At the Boltzmann equation in r2SCAN level, AuGaO2 in R-3m (temperature: 300) shows a mean lattice thermal conductivity at 300 K by the Boltzmann equation in r2SCAN of 22.71 W/(m K), a lattice thermal conductivity in its worst direction at 300 K by the Boltzmann equation in r2SCAN of 20.09 W/(m K), a ratio of the best direction's lattice thermal conductivity to the worst's at 300 K by the Boltzmann equation in r2SCAN of 1.39, a mean width of the phonons, as a share of their frequency, at 300 K by the Boltzmann equation in r2SCAN of 1.39 % and a share of the lattice thermal conductivity that is tunnelling between modes at 300 K by the Boltzmann equation in r2SCAN of 0.71 %.
According to DD-r2SCANH with spin-orbit coupling, CdBeTe2 in P-4m2 has an excess of the least direct gap over the band gap by DD-r2SCANH of 0.13 eV.
According to derived from perturbation theory for the dielectric response (r2SCAN), antimony(III) sulfide in R-3m has a largest principal refractive index of 4.35 and a mean Born charge of Sb of 5.44 e.
According to r²SCAN, B-type dysprosium(III) oxide has a density of 9.04 g/cm³ and an energy above competing phases of 29 meV/atom. Measurements on Dy2O3 (Ia-3) find a density of 8.16 g/cm³.